When aluminium (#63) is calculated with hybrid DFT (HSE06), the DOS within ~0.4 eV of EF is 0.336 states/eV per atom. We ran DFT-PBEsol on Ti5V (P-62m) and found that its DOS within ~0.4 eV of EF is 1.448 states/eV per atom. We ran SOGGA on Ti2Co3Ir3 (R-3m) (2 + 2 superlattice) and found that its DOS within ~0.4 eV of EF is 1.080 states/eV per atom, its spin polarization near the Fermi level is -20.62 % and its largest local spin magnetic moment μ_spin is 0.621 μB. When FeCo2Zn (Fm-3m) is calculated with DFT (LDA), the DOS within ~0.4 eV of EF is 0.806 states/eV per atom, the spin polarization near the Fermi level is -13.19 %, the largest local spin magnetic moment μ_spin is 2.530 μB, the magnetocrystalline anisotropy K per atom (K > 0 for an easy axis) is 0.000 meV/atom, the MCA energy density (+ easy axis, − easy plane) is 0.000 MJ/m³ and the element-resolved orbital moment for the most magnetic element is 0.049 μB. We ran SOGGA on CoNiCuAl3 (#47) (m/n superlattice, m = 1, n = 1) and found that its DOS within ~0.4 eV of EF is 0.438 states/eV per atom, its spin polarization near the Fermi level is -3.55 % and its largest local spin magnetic moment μ_spin is 0.294 μB. We ran hybrid DFT (HSE06) on B1 indium monoantimonide and found that its DOS within ~0.4 eV of EF is 0.514 states/eV per atom. We ran hybrid DFT (HSE06) on WRh2Co (#40) and found that its DOS within ~0.4 eV of EF is 0.420 states/eV per atom, its spin polarization near the Fermi level is 14.12 % and its largest local spin magnetic moment μ_spin is 1.983 μB. When CdTi2C (#166) is calculated with DFT (r2SCAN), the DOS within ~0.4 eV of EF is 0.486 states/eV per atom. We ran DFT (LDA) on TiNbCoNiCu2 (#164) (m/n superlattice, m = 2, n = 2) and found that its DOS within ~0.4 eV of EF is 0.911 states/eV per atom. When CoSeS (Pmn21) is calculated with DFT (r2SCAN), the DOS within ~0.4 eV of EF is 0.295 states/eV per atom, the spin polarization near the Fermi level is 99.35 % and the largest local spin magnetic moment μ_spin is 1.094 μB. When fluorite-type platinum dialuminide (#225) is calculated with WC, the DOS within ~0.4 eV of EF is 0.394 states/eV per atom. We ran DFT (r2SCAN) on ScIr3B2 (#191) and found that its DOS within ~0.4 eV of EF is 0.368 states/eV per atom. We ran MS0 on Y3ZrIr2Rh2 (#99) (m/n superlattice, m = 2, n = 2) and found that its DOS within ~0.4 eV of EF is 0.499 states/eV per atom. When MnCo2Al4 (P4/mmm) is calculated with MVS (remark: not the ground state), the DOS within ~0.4 eV of EF is 0.507 states/eV per atom, the spin polarization near the Fermi level is 7.51 % and the largest local spin magnetic moment μ_spin is 3.116 μB. When CrFeIr2 (Pmm2) (1 + 1 superlattice) is calculated with optB88-vdW, the DOS within ~0.4 eV of EF is 0.967 states/eV per atom. We ran hybrid DFT (HSE06) on CuNiO2 (P-4m2) (2 + 2 superlattice) and found that its DOS within ~0.4 eV of EF is 0.278 states/eV per atom. We ran DFT-PBEsol on Zr2Mn2GaGeC2 (#187) (m/n superlattice, m = 1, n = 1) and found that its DOS within ~0.4 eV of EF is 0.534 states/eV per atom, its spin polarization near the Fermi level is -10.11 % and its largest local spin magnetic moment μ_spin is 1.370 μB. We ran hybrid DFT (HSE06) on ZrMoMgC (P63mc) and found that its DOS within ~0.4 eV of EF is 0.559 states/eV per atom. When Mo2CoNi (#139) is calculated with DFT (r2SCAN), the DOS within ~0.4 eV of EF is 0.701 states/eV per atom, the spin polarization near the Fermi level is 24.96 %, the largest local spin magnetic moment μ_spin is 1.318 μB and the element-resolved orbital moment for the most magnetic element is 0.052 μB. When Ta2WTi (#123) is calculated with r2SCAN+SOC, the DOS within ~0.4 eV of EF is 1.260 states/eV per atom. When ordered MoSi0.5Ge1.5 (#38) is calculated with r2SCAN-L, the DOS within ~0.4 eV of EF is 0.206 states/eV per atom. We ran OFR2 on CaLiGa3 (#119) and found that its DOS within ~0.4 eV of EF is 0.349 states/eV per atom. We ran MS2 on Fe3AlGe2 (#123) and found that its DOS within ~0.4 eV of EF is 0.517 states/eV per atom. When Mo2NiPt (#10) (m/n superlattice, m = 4, n = 4) is calculated with DFT-PBEsol, the DOS within ~0.4 eV of EF is 0.764 states/eV per atom.